Hf(NMe2)4 adsorbed on bare zinc-blende ZnS(110), 0.82 intact molecules per nm²
functional: ωB97M-V//r2SCAN+rVV10
remark: the same calculation in r2SCAN+rVV10 missed its lab check
adsorption energy E_ads (negative = exothermic): -2.10 eV

hydroxylated (001) surface of anatase TiO2 with 4.7 terminal OH groups per nm², surface Ti atom (bonded to 5 O, and to Cl of the adsorbate; 1.6 Å below the adsorbate-free surface's top heavy atom; one of 2 alike) beside intact adsorbed SiHCl3, surface coverage 0.78 nm⁻²
functional: PBEsol ΔSCF on r2SCAN+rVV10 geometries
remark: its lab check passed, but had no case like this; the real surface's full reconstruction is left out; its calibration, in a metal, may not carry over; less sure for a transition metal in a compound
Ti 2p3/2 binding energy (referenced to the vacuum level of the adsorbate-free surface, calibrated to one measured line): 463.00 eV

BCl3 on (1×1)-H/Co(0001), H at fcc sites, 1.19 intact molecules per nm²
functional: r2SCAN+rVV10
shortest nonbonded distance from Cl of the adsorbed species to Co of the substrate surface: 3.88 angstrom
largest B-Cl bond length change, adsorbed minus free molecule: 0.001 angstrom

w-AlN, O-Ga pair (O_N–Ga_Al), charge 0, spin 1/2, about Cs symmetry, nucleus: N with 4 Al at 1.89 to 1.90 Å, 3.6 Å from the atom with the most spin, mean of 2 alike
functional: r2SCAN on HSE06 geometries
remark: this charge is never the stable one
¹⁴N nuclear quadrupole coupling constant: 0.26 MHz
site spin magnetisation (Voronoi-cell integration): 0.013 electrons